DFT results

Compound  Case  Theory  Remark  Result
ML MoS2  one impact of a neutral 5 eV F atom, incident along the normal, aimed at a point 0.1 Å from the highest Mo atom, on a line that passes 1.77 Å from S at the top and 1.80 Å from S at the top, slab at 0 K, depths below the host's highest atom, negative above it  r2SCAN molecular dynamics  one trajectory, not a mean  kinetic energy of the projectile (at 106.8 fs) 0.32 eV; kinetic energy of the projectile (at 251.5 fs) 0.09 eV; kinetic energy of the projectile (at 390.4 fs) 0.48 eV; kinetic energy of the projectile (at 517.7 fs) 0.80 eV; kinetic energy of the projectile (at 661.4 fs) 0.25 eV
clean (110)-oriented tungsten surface  one impact of a neutral 25 eV Kr atom, incident along the normal, aimed at a point 0.1 Å from the highest W atom, on a line that passes 0.10 Å from W at the top and 1.48 Å from W 2.1 Å below the top, slab at 0 K, depths below the host's highest atom, negative above it  r2SCAN molecular dynamics  one trajectory, not a mean  kinetic energy of the projectile (at 1.3 fs) 25.04 eV; kinetic energy of the projectile (at 9.8 fs) 25.05 eV; kinetic energy of the projectile (at 18.4 fs) 24.98 eV; kinetic energy of the projectile (at 27 fs) 24.16 eV; kinetic energy of the projectile (at 36.2 fs) 15.10 eV; kinetic energy of the projectile (at 42.6 fs) 1.45 eV
bare Mo(110)  one impact of a neutral 50 eV Ar atom, incident at 75° from the normal, on a line that passes 1.83 Å from Mo at the top and 1.43 Å from Mo at the top, slab at 0 K, depths below the host's highest atom, negative above it  r2SCAN molecular dynamics  one trajectory, not a mean  kinetic energy of the projectile (at 0.8 fs) 49.90 eV; kinetic energy of the projectile (at 5 fs) 49.89 eV; kinetic energy of the projectile (at 9.2 fs) 49.87 eV; kinetic energy of the projectile (at 13.4 fs) 49.84 eV; kinetic energy of the projectile (at 17.6 fs) 49.83 eV; kinetic energy of the projectile (at 21.8 fs) 49.82 eV
bare TiN(100)  one impact of a neutral 15 eV Ar atom, incident along the normal, aimed at a point 0.1 Å from the highest Ti atom, on a line that passes 0.10 Å from Ti 0.2 Å below the top and 0.10 Å from N 2.2 Å below the top, slab at 0 K, depths below the host's highest atom, negative above it  r2SCAN molecular dynamics  one trajectory, not a mean  kinetic energy of the projectile (at 59.7 fs) 1.97 eV; kinetic energy of the projectile (at 79.3 fs) 2.52 eV; kinetic energy of the projectile (at 99 fs) 2.66 eV; kinetic energy of the projectile (at 115.8 fs) 2.64 eV; kinetic energy of the projectile (at 132.6 fs) 2.63 eV; kinetic energy of the projectile (at 152.3 fs) 2.62 eV
initially clean buckled-dimer Si(100)-p(2×2) with 13.5 F atoms added per nm²  one impact of a neutral 50 eV Ar atom, incident along the normal, on a line that passes 1.99 Å from F 0.9 Å above the top and 1.23 Å from F 0.2 Å below the top, slab at 0 K, depths below the host's highest atom, negative above it  r2SCAN molecular dynamics  one trajectory, not a mean  kinetic energy of the projectile (at 22.5 fs) 35.96 eV; kinetic energy of the projectile (at 27.5 fs) 32.84 eV; kinetic energy of the projectile (at 83.5 fs) 4.54 eV; kinetic energy of the projectile (at 226.3 fs) 1.57 eV; kinetic energy of the projectile (at 445.3 fs) 0.19 eV; kinetic energy of the projectile (at 697.3 fs) 0.32 eV
free monolayer of h-BN  one impact of a neutral 25 eV F atom, incident along the normal, on a line that passes 0.71 Å from B at the top and 0.73 Å from N at the top, slab at 0 K, depths below the host's highest atom, negative above it  r2SCAN molecular dynamics  one trajectory, not a mean  kinetic energy of the projectile (at 0.6 fs) 25.46 eV; kinetic energy of the projectile (at 4.5 fs) 25.75 eV; kinetic energy of the projectile (at 8.4 fs) 25.58 eV; kinetic energy of the projectile (at 12.4 fs) 19.17 eV; kinetic energy of the projectile (at 15.1 fs) 9.06 eV; kinetic energy of the projectile (at 20.8 fs) 1.07 eV
fluorinated monoclinic HfO2(-111), with 18.3 F per nm², after 4.6 exchanges per nm² of O for 2 F  one impact of a neutral 50 eV Ar atom, incident along the normal, on a line that passes 0.85 Å from F 2.1 Å below the top and 1.61 Å from Hf 2.9 Å below the top, slab at 0 K, depths below the host's highest atom, negative above it  r2SCAN molecular dynamics  one trajectory, not a mean  kinetic energy of the projectile (at 0.8 fs) 50.02 eV; kinetic energy of the projectile (at 5 fs) 50.03 eV; kinetic energy of the projectile (at 9.2 fs) 50.01 eV; kinetic energy of the projectile (at 13.4 fs) 49.82 eV; kinetic energy of the projectile (at 17.6 fs) 48.67 eV; kinetic energy of the projectile (at 21.9 fs) 42.91 eV
clean (100) surface of MgO  one impact of a neutral 25 eV Ar atom, incident along the normal, aimed at a point 0.1 Å from the highest atom, which is O, on a line that passes 0.09 Å from O at the top and 0.10 Å from Mg 2.1 Å below the top, slab at 0 K, at the moment of the greatest force on the projectile  r2SCAN molecular dynamics  the total energy wasn't well conserved; one trajectory, not a mean  kinetic energy of the projectile 11.74 eV
amorphous SiO2 bearing F, in a rearranged configuration  one impact of a neutral 35 eV Ar atom, incident along the normal, aimed at a point 0.1 Å from the highest Si atom, on a line that passes 0.89 Å from F 0.8 Å above the top and 0.10 Å from Si 0.4 Å below the top, slab at 0 K, depths below the host's highest atom, negative above it  r2SCAN molecular dynamics  one trajectory, not a mean; a learned potential made the glass  kinetic energy of the projectile (at 34.9 fs) 3.24 eV; kinetic energy of the projectile (at 51.2 fs) 3.62 eV; kinetic energy of the projectile (at 65.7 fs) 4.02 eV; kinetic energy of the projectile (at 80.3 fs) 4.03 eV